Calculated properties

## a-InGaZnO4 (low density, 5.53 g/cc), Ga atom (bonded to 4 O; 3.95 Å from the defect) at interstitial H (charge -1; as a hydroxyl; nearest metals Ga at 2.4 Å, In at 2.6 Å, In at 2.7 Å, Ga at 2.7 Å and Ga at 2.9 Å)
r²SCAN results
remark: such values missed their lab check; a learned potential made the glass; metals trap two of the electrons, and in HSE06 such forms are almost never as stable as charge +1
quadrupole coupling C_Q of ⁷¹Ga: -19.4 MHz
field-gradient asymmetry η: 0.23